dehydrated a-SiO2 (strained, exposed Si sites, 1.4 free OH nm⁻²), O atom (in C4H10O3P; bonded to H and P) of reacted BuPO3H2 (split into C4H10O3P (on Si) and H (on O)), at a coverage of 0.69/nm² | r2SCAN on r2SCAN+rVV10 geometries (remark: one small patch, and a learned potential made the glass; the surface is metastable, as it has a lower form; other products may be lower) | ground-state q_Bader(O) -1.44 e | QTAIM charge of O in the presence of the core hole, including the hole's charge -0.85 e | extra electrons in the adsorbate's Bader volumes with the core hole relative to the ground state (overestimate of charge transfer) 0.07